First-principles data

According to ωB97M-V/SMD//B3LYP-D4, HF-mediated scission, with H₃O⁺ present, of the Ge-Ge σ bond in GeH(GeH₃)₂-GeH₃ in water (cluster model of germanium) (3 further explicit H2O molecules, [etchant] 1 M, preassociated, dissociative path) (remark: this method missed its lab check; no saddle was found, so a constrained structure stands in for it) has a Gibbs energy of the second transition state relative to the separated reactants (Ge-F forms and H transfer, 25 °C) of 122.3 kJ/mol.

According to ωB97M-V/SMD//B3LYP-D4, the GeF₃-NH₂ + HCl reaction in water (Ge–N cleavage, cluster model of an oxidized Ge nitride surface) (1 M pre-complexed etchant, +3 explicit H2O, associative route) (remark: this method missed its lab check; in ωB97M-V/SMD it lies below a neighboring minimum, so is no barrier from that side) has a Gibbs energy of the second transition state relative to the separated reactants (H transfer, 25 °C) of -26.2 kJ/mol.

At the LC-ωPBE-D3(BJ)/SMD//B3LYP-D4 level, HF-mediated Si–Ge bond scission in the SiGe model cluster SiH₂(GeH₃)-GeH₃ in water (4 extra explicit H2O, [etchant] = 1 M, associative pathway) (remark: this method missed its lab check; in ωB97M-V/SMD it lies below a neighboring minimum, so is no barrier from that side) shows a Gibbs energy of the second transition state relative to the separated reactants (Si-Ge breaks, 25 °C) of 104.5 kJ/mol and a Gibbs energy of the third transition state relative to the separated reactants (H transfer, 25 °C) of 106.2 kJ/mol.

At the LC-ωPBE-D3(BJ)/SMD//B3LYP-D4 level, the aqueous cleavage of the Si-Si bond of SiH(OH)-Si on an edge of a ten-atom cage cut from silicon and capped with H, as on a (100) face (a cluster model of silicon) by acid hydrolysis with H3O⁺ (3 additional explicit water molecules, 1 M etchant, direct pathway without adduct formation) (remark: this method missed its lab check; in ωB97M-V/SMD it lies below a neighboring minimum, so is no barrier from that side; probably too high, as the hydronium must stay beside the bond) shows a Gibbs energy of the second transition state relative to the separated reactants (2 H transfers, 25 °C) of 137.7 kJ/mol.

According to PBE0-D3(BJ)/SMD//B3LYP-D4, the aqueous-phase water attack that cleaves the Si-O bond of a low-k carbon-doped oxide model (the Si(CH₃)₂F-OSiH₃ cluster) (associative pathway in pure water, 3 extra explicit H2O) (remark: this method missed its lab check; in ωB97M-V/SMD it lies below a neighboring minimum, so is no barrier from that side) has a Gibbs energy of the second transition state relative to the separated reactants (H transfer, 25 °C) of 89.7 kJ/mol and a Gibbs energy of the third transition state relative to the separated reactants (Si-O breaks and H transfer, 25 °C) of 87.5 kJ/mol.

According to r²SCAN-D4/SMD//B3LYP-D4, hydrolysis of the Si–O bond in the SiO₂ cluster model Si(OH)₃-OSi(OH)₂F by H2O in aqueous solution (associative pathway in pure water, 3 extra explicit H2O) (remark: this method missed its lab check; in ωB97M-V/SMD it lies below a neighboring minimum, so is no barrier from that side) has a Gibbs energy of the second transition state relative to the separated reactants (H transfer, 25 °C) of 58.6 kJ/mol and a Gibbs energy of the third transition state relative to the separated reactants (Si-O breaks and H transfer, 25 °C) of 59.3 kJ/mol.

According to r²SCAN-D4/SMD//B3LYP-D4, HF-mediated Si–N bond cleavage in the SiF₃-NHSiH₃ cluster model of SiN_x in water (without additional explicit water molecules, etchant 1 mol L⁻¹, associative route) (remark: this method missed its lab check; no saddle was found, so a constrained structure stands in for it) has a Gibbs energy of the second transition state relative to the separated reactants (Si-N breaks, 25 °C) of -21.7 kJ/mol.

According to ωB97M-V/C-PCM//B3LYP-D4, the aqueous oxidation of the Si-H bond of Si(SiH3)(CH3)(OH)-H (a cluster model of silicon with carbon) by peracetic acid (stepwise oxidation mechanism, 3 additional explicit waters, etchant concentration 1 mol/L) (remark: this method missed its lab check; in ωB97M-V/SMD it lies below a neighboring minimum, so is no barrier from that side) has a Gibbs energy of the second transition state relative to the separated reactants (2 H transfers, 25 °C) of 91.6 kJ/mol.

At the ωB97M-V/SMD//B3LYP-D4 level, H₃PO₄-mediated Si–O bond scission in the SiO₂ model cluster Si(OH)₃-OSi(OH)₂F in water (3 extra explicit H2O, [etchant] = 1 M, associative pathway) (remark: this method missed its lab check; in ωB97M-V/SMD it lies below a neighboring minimum, so is no barrier from that side) shows a Gibbs energy of the second transition state relative to the separated reactants (H transfer, 25 °C) of 54.1 kJ/mol.

At the r²SCAN-D4/SMD//B3LYP-D4 level, aqueous H₃PO₄/H₃O⁺ scission of the Si-O bond of Si(OH)₂-O within the cyclic cluster Si(OH)₂O(SiH₂O)₃, a SiO₂ model (1 M pre-complexed etchant, +3 explicit H2O, associative route) (remark: this method missed its lab check; in ωB97M-V/SMD it lies below a neighboring minimum, so is no barrier from that side) shows a Gibbs energy of the second transition state relative to the separated reactants (H transfer, 25 °C) of 58.0 kJ/mol.

At the PBE0-D3(BJ)/SMD//B3LYP-D4 level, the aqueous cleavage of the Si-O bond of Si(C(CH₃)₃)(OH)₂-OSiH₃ (a cluster model of a low-k film or a silane's monolayer) by HF (3 extra explicit H2O, [etchant] = 1 M, associative pathway) (remark: this method missed its lab check; in ωB97M-V/SMD it lies below a neighboring minimum, so is no barrier from that side) shows a Gibbs energy of the second transition state relative to the separated reactants (H transfer, 25 °C) of 66.7 kJ/mol and a Gibbs energy of the third transition state relative to the separated reactants (Si-O breaks, 25 °C) of 64.4 kJ/mol.

At the r²SCAN-D4/SMD//B3LYP-D4 level, Si-N bond breaking by HF(aq) plus H₃O⁺(aq) in SiCN modeled as a SiF₃-NHCH₃ cluster (1 M pre-complexed etchant, +3 explicit H2O, associative route) (remark: this method missed its lab check; no saddle was found, so a constrained structure stands in for it) shows a Gibbs energy of the second transition state relative to the separated reactants (Si-F forms and H transfer, 25 °C) of -24.3 kJ/mol.

At the ωB97M-V/SMD//B3LYP-D4 level, the Ta–O bond-breaking reaction with two HF in aqueous etching of Ta₂O₅, modeled by the TaO(OH)₂-OTaO(OH)₂ cluster (with 3 extra waters treated explicitly, 1 mol L⁻¹ preassembled etchant, metal first coordinates the incoming group) (remark: this method missed its lab check; includes the metal's uptake of water; the metal may hold too few waters; forms with a further bridge, which can be much lower, were left out) shows a Gibbs energy of the second transition state relative to the separated reactants (Ta-F forms and H transfer, 25 °C) of -104.5 kJ/mol and a Gibbs energy of the second intermediate relative to the separated reactants (with the bond whole and a new group other than water on the metal, 25 °C) of -176.0 kJ/mol.

According to r²SCAN-D4/SMD//B3LYP-D4, Si-N bond breaking by HF(aq) plus H₃O⁺(aq) in SiCN modeled as a SiF₃-N(CH₃)SiH₃ cluster (1 M pre-complexed etchant, +3 explicit H2O, associative route) (remark: this method missed its lab check; in ωB97M-V/SMD it lies below a neighboring minimum, so is no barrier from that side) has a Gibbs energy of the second transition state relative to the separated reactants (H transfer, 25 °C) of 20.4 kJ/mol.

According to r²SCAN-D4/SMD//B3LYP-D4, the aqueous cleavage of the Si-O bond of Si(OSi(OH)3)2F-OSi(OH)3 (a cluster model of SiO2) by OH⁻ (3 extra explicit H2O, [etchant] = 1 M, associative pathway) (remark: this method missed its lab check; in ωB97M-V/SMD it lies below a neighboring minimum, so is no barrier from that side) has a Gibbs energy of the second transition state relative to the separated reactants (H transfer, 25 °C) of -8.7 kJ/mol.

At the r²SCAN-D4/SMD//B3LYP-D4 level, the aqueous cleavage of the In-O bond of InCl2(H2O)-OIn(OH)2(H2O) (a cluster model of In2O3) by H2O2 (keeping its O-O bond) (3 further explicit waters, etchant at 1 mol/L, a path on which the metal first binds the new group) (remark: this method missed its lab check; in ωB97M-V/SMD it lies below a neighboring minimum, so is no barrier from that side; includes the metal's uptake of water; the metal may hold too few waters; forms with a further bridge, which can be much lower, were left out) shows a Gibbs energy of the second transition state relative to the separated reactants (H transfer, 25 °C) of -70.1 kJ/mol.